Simulation summary

Compound & Symmetry & Case & Theory & Remark & Result \\
\hline
diamond (C) & - & cobalt interstitial, q = -1 & GGA-PBEsol & from a small supercell, whose images affect the defect strongly & distance from Co to C (the 3 nearest C) 1.73 Å; stretching force constant between Co and C (the 3 nearest C) 26.7 eV/Å²; distance from Co to C (the 4th to 6th nearest C) 1.79 Å; stretching force constant between Co and C (the 4th to 6th nearest C) 20.1 eV/Å²; distance from Co to C (the 7th nearest C) 1.94 Å; stretching force constant between Co and C (the 7th nearest C) 13.4 eV/Å² \\
Si₀.₅Ge₀.₅(100) with Si–OH and Ge–H on every dimer, alternating between the two sides of the row & - & etch step (*Ge)(*GeH)(*Si)Si(OH) + HBr(g) → (*Ge)(*GeH)SiBr(OH) + *SiH (HBr breaking the Si-Si back bond), attack on the 2.36 Å bond of Si, initial distances to O, Si, Ge and Ge of 1.66, 2.36, 2.40 and 2.47 Å respectively, 1.22 nm² slab cell & HSE06-D3(BJ)//r2SCAN+rVV10 & not checked against measurements; one random arrangement of the alloy; other bonds change too & reaction energy (from the separated reactants to the product) -0.63 eV \\
TiSi & #62 & vacancy-mediated Si self-diffusion jump, jump vector (-0.09, 0.5, 0.29) in fractional coordinates, jump length 2.39 Å & r2SCAN + a wind-force scattering model & this method missed its lab check; may be far off, as the crystal has few carriers; its sign is often wrong in transition metals & electron-wind coefficient K, the wind's effective charge times the resistivity (negative if pushed along the electron flow) (current along the jump) -77 μΩ cm; electron-wind coefficient K, the wind's effective charge times the resistivity (negative if pushed along the electron flow) (current along b) 137 μΩ cm; electron-wind coefficient K, the wind's effective charge times the resistivity (negative if pushed along the electron flow) (current along c) -347 μΩ cm \\
the gas-phase dissociation Nb(NtBu)(NEt2)2 → Nb(NEt2)2 + NtBu & - & - & B2GP-PLYP-D3(BJ)//ωB97X-D3(BJ) & not checked against measurements & bond dissociation energy at 0 K 5.74 eV \\
unsupported (011) nanosheet comprising 8 cationic layers of orthorhombic Pca21-Hf₀.₅Zr₀.₅O₂ & - & polar axis c, Hf and Zr in alternate planes, at -1.5% biaxial strain, bare, faces named by its polarization as cut & r2SCAN on r2SCAN+rVV10 geometries & not checked against measurements & energy of the equally strained crystal that it was cut from relative to the bulk monoclinic (P21/c) phase without strain 78.8 meV per cation \\
Zr(NMe2)4 adsorbed on fluorinated monoclinic HfO2(-111), with 18.3 F per nm² & - & intact molecule, surface coverage 0.76 nm^-2 & r2SCAN+rVV10 & the surface is metastable, as it has a lower form; a bond of the surface opens & deformation energy of the surface 2.21 eV; deformation energy of the adsorbate 1.94 eV; interaction energy of the deformed adsorbate and surface -6.94 eV; nonlocal dispersion term of the adsorption energy -0.99 eV \\
elementary step H₂O* → OH* + H* on O-covered Ru(10-15) with 13.3 preadsorbed O atoms per nm² & - & simulation cell of 1.35 nm² in the surface plane & harmonic transition-state theory on rev-vdW-DF2 & this method missed its lab check on clean surfaces' barriers; the layer rearranges into a higher form than its reference, and a lower one may exist; the barrier may be too high, as the path starts above the reactants' lowest state; the search may have missed a lower arrangement of the layer & log10 of the forward rate constant in s⁻¹ (200 °C) -5.4; log10 of the forward rate constant in s⁻¹ (300 °C) -2.1; log10 of the forward rate constant in s⁻¹ (400 °C) 0.1; log10 of the backward rate constant in s⁻¹ (300 °C, per site at unit coverages) 6.7 \\
unpassivated, adsorbate-free Si(001) surface, 2×1 & - & reaction SiH3CH3(g) → SiH2CH3* + H* (dissociative adsorption; SiH2CH3 goes to the Sb atom and H to the Si atom) at the two atoms of one dimer (bare Si and bare Sb), 2.36 nm² slab cell & r2SCAN+rVV10 & - & length of the new Si-Sb bond in the product 2.57 Å; length of the new H-Si bond in the product 1.49 Å \\
interstitial O in amorphous In-Ga oxide (In:Ga = 1:5) & - & at a site where it rests at charge 0 as a peroxide ion, with O bonded to Ga at 1.91 Å, Ga at 2.07 Å, and O bonded to Ga at 1.98 Å, Ga at 2.29 Å & DD-PBE0 & a learned potential made the glass; not checked against measurements, and a related check on crystals missed; a single hole may be bound too weakly; one site in one model & effective correlation energy U -0.47 eV \\
gaseous TaF5(OMe2)⁻ & - & doublet, anion of: (dimethyl ether)pentafluorotantalum & ωB97X-D3(BJ) & - & shortest Ta-F distance (center to ligand) 1.925 Å; longest Ta-F distance (center to ligand) 2.015 Å; Ta-O distance 2.309 Å; smallest F-Ta-F angle 90 degrees; largest F-Ta-F angle 176 degrees; smallest F-Ta-O angle 78 degrees \\
Mo-substitutional Re in freestanding ML 2H-MoTe₂ & - & - & rev-vdW-DF2 & - & most stable charge with Fermi level in mid gap 1 e \\
isolated Co atom on suspended single-layer h-BN containing a V_B, strained 4% biaxially in tension & - & adsorption configuration, supercell of 71 atoms excluding the adatom & HSE06+rVV10 on r2SCAN+rVV10 geometries & - & highest filled level relative to the vacuum (on the atom's side) -6.68 eV; lowest empty level relative to the vacuum (on the atom's side) -3.43 eV \\